Computed values

compound	method	result
SiSe2 (100) [Ibam]/FeF2 (101) [P42/mnm]	r2SCAN+rVV10 with HSE06 band edges	valence band discontinuity ΔE_v (positive if higher in SiSe2) -0.822 eV; conduction band discontinuity ΔE_c (positive if higher in SiSe2) -1.88 eV
SrTiO3 (100) [Pm-3m]/Cu2S (101) [P43212]	r2SCAN+rVV10 with HSE06 band edges	valence band discontinuity ΔE_v (positive if higher in SrTiO3) -0.932 eV; conduction band discontinuity ΔE_c (positive if higher in SrTiO3) 1.09 eV
ZnGa2O4 (100) [Fd-3m]/MgRh2O4 (100) [Fd-3m]	r2SCAN+rVV10 with HSE06 band edges	valence band discontinuity ΔE_v (positive if higher in ZnGa2O4) -1.95 eV; conduction band discontinuity ΔE_c (positive if higher in ZnGa2O4) -0.651 eV
ZnTiO3 (0001) [R-3]/BN (0001) [P63/mmc]	r2SCAN+rVV10 with HSE06 band edges	valence band discontinuity ΔE_v (positive if higher in ZnTiO3) 0.507 eV; conduction band discontinuity ΔE_c (positive if higher in ZnTiO3) -0.249 eV
NbRuSb (100) [F-43m]/BaS (100) [Fm-3m]	r2SCAN+rVV10 with HSE06 band edges	valence band discontinuity ΔE_v (positive if higher in NbRuSb) 2.37 eV; conduction band discontinuity ΔE_c (positive if higher in NbRuSb) 0.303 eV
SrO (100) [Fm-3m]/CaCrO4 (101) [I41/amd]	r2SCAN+rVV10 with HSE06 band edges	valence band discontinuity ΔE_v (positive if higher in SrO) 1.91 eV; conduction band discontinuity ΔE_c (positive if higher in SrO) 3.13 eV
CsPbF3 (100) [Pm-3m]/RbBr (100) [Fm-3m]	r2SCAN+rVV10 with HSE06 band edges	valence band discontinuity ΔE_v (positive if higher in CsPbF3) 1.55 eV; conduction band discontinuity ΔE_c (positive if higher in CsPbF3) -1.04 eV
Al2O3 (11-23) [R-3c]/RbI (100) [Fm-3m]	r2SCAN+rVV10 with HSE06 band edges	valence band discontinuity ΔE_v (positive if higher in Al2O3) -1.08 eV; conduction band discontinuity ΔE_c (positive if higher in Al2O3) 2.51 eV
P-62m CaP(10-10) on R-3m Ca2AsI(0001)	r2SCAN+rVV10 with HSE06 band edges	valence band discontinuity ΔE_v (positive if higher in CaP) 0.0878 eV; conduction band discontinuity ΔE_c (positive if higher in CaP) -0.990 eV
PbS (100) [Fm-3m]/BN (0001) [P63/mmc]	r2SCAN+rVV10 with HSE06 band edges	valence band discontinuity ΔE_v (positive if higher in PbS) 2.37 eV; conduction band discontinuity ΔE_c (positive if higher in PbS) -2.71 eV
R-3m CdCN2(01-12) on I4/mmm Ba4As2O(001), fit 2	r2SCAN+rVV10 with HSE06 band edges	valence band discontinuity ΔE_v (positive if higher in CdCN2) -0.809 eV; conduction band discontinuity ΔE_c (positive if higher in CdCN2) 1.66 eV
AlSb (111)B [F-43m]/WSe2 (0001) [P63/mmc]	r2SCAN+rVV10 with HSE06 band edges	valence band discontinuity ΔE_v (positive if higher in AlSb) 0.813 eV; conduction band discontinuity ΔE_c (positive if higher in AlSb) 0.952 eV
SrMg2Sb2 (0001) [P-3m1]/LiZnP (110) [F-43m]	r2SCAN+rVV10 with HSE06 band edges	valence band discontinuity ΔE_v (positive if higher in SrMg2Sb2) 0.450 eV; conduction band discontinuity ΔE_c (positive if higher in SrMg2Sb2) -0.108 eV
HfO2 (100) [P42/nmc]/RbO (001) [Immm]	r2SCAN+rVV10 with HSE06 band edges	valence band discontinuity ΔE_v (positive if higher in HfO2) -4.38 eV; conduction band discontinuity ΔE_c (positive if higher in HfO2) -1.57 eV
Ca4Bi2O (001) [I4/mmm]/Xe (100) [Fm-3m]	r2SCAN+rVV10 with HSE06 band edges	valence band discontinuity ΔE_v (positive if higher in Ca4Bi2O) 4.62 eV; conduction band discontinuity ΔE_c (positive if higher in Ca4Bi2O) -1.43 eV
HfO2 (100) [Pca21]/AgYTe2 (001) [P-421m]	r2SCAN+rVV10 with HSE06 band edges	valence band discontinuity ΔE_v (positive if higher in HfO2) -3.94 eV; conduction band discontinuity ΔE_c (positive if higher in HfO2) 0.661 eV